Within r2SCAN on HSE06 geometries, Se on O's site in monoclinic HfO2 (P21/c) (charge +3, spin 1/2, on the O site with 3 Hf at a mean 2.08 Å, about C1 symmetry, nucleus: O with 1 Se at 1.93 Å and 3 Hf at 2.17 to 2.30 Å, 1.93 Å from the atom with the most spin) (remark: this charge is never the stable one) is found to have a quadrupolar coupling constant χ of oxygen-17 of -5.98 MHz and a net spin within the atom's Voronoi cell of 0.141 electrons.
Within r2SCAN on HSE06 geometries, Ta_Hf in HfZrO4 (hafnium zirconium oxide) (Pc) (polar orthorhombic phase, Hf and Zr in alternate (001) planes, charge -2, spin 1/2, about C1 symmetry, nucleus: O with 2 Hf at 2.13 to 2.26 Å and 2 Zr at 2.15 to 2.25 Å, 3.7 Å from the atom with the most spin) (remark: this charge is never the stable one) is found to have a quadrupolar coupling constant χ of oxygen-17 of -1.48 MHz and a net spin within the atom's Voronoi cell of 0.023 electrons.
Within r2SCAN on HSE06 geometries, Ir_Zr in baddeleyite (ZrO2) (charge 0, spin 1/2, about C1 symmetry, nucleus: O with 3 Zr at 2.08 to 2.15 Å, 2.77 Å from the atom with the most spin) is found to have a quadrupolar coupling constant χ of oxygen-17 of 1.27 MHz and a net spin within the atom's Voronoi cell of 0.046 electrons.
The S_O–Hf_Si complex in quartz (SiO2) (P3_221) (charge +1, spin 1/2, about C1 symmetry, nucleus: O with 1 Si at 1.61 Å and 1 Hf at 1.93 Å, 2.81 Å from the atom with the most spin) was studied in r2SCAN on HSE06 geometries, where its quadrupolar coupling constant χ of oxygen-17 equals -2.62 MHz and its net spin within the atom's Voronoi cell equals 0.042 electrons.
Within HSE06 hybrid DFT, the Ti_Ga–C_O complex in monoclinic Ga2O3 (charge 0, spin 1/2, on the Ga site with 6 O at a mean 2.00 Å and the O site with 3 Ga at a mean 1.87 Å, about Cs symmetry, nucleus: O with 2 Ga at 1.85 to 2.00 Å and 1 Ti at 1.92 Å, 2.89 Å from the atom with the most spin, mean of 2 alike) (remark: this charge is never the stable one; the sign means little, as η is near 1) is found to have a quadrupolar coupling constant χ of oxygen-17 of 3.70 MHz and an EFG asymmetry parameter η of 0.99.
Within r2SCAN on HSE06 geometries, the Zr_Al–Y_Al complex in sapphire (Al2O3) (charge 0, spin 1/2, about C3 symmetry, nucleus: O with 3 Al at 1.83 to 1.98 Å and 1 Zr at 2.05 Å, 2.05 Å from the atom with the most spin, mean of 3 alike) (remark: the sign means little, as η is near 1) is found to have a quadrupolar coupling constant χ of oxygen-17 of 2.61 MHz.
The N_O–B_Mg complex in MgO (magnesium oxide) (Fm-3m) (charge -1, spin 1/2, about Cs symmetry, nucleus: O with 6 Mg at 2.02 to 2.12 Å, 4.02 Å from the atom with the most spin) was studied in r2SCAN on HSE06 geometries (remark: this charge is never the stable one), where its quadrupolar coupling constant χ of oxygen-17 equals 0.38 MHz and its net spin within the atom's Voronoi cell equals 0.004 electrons.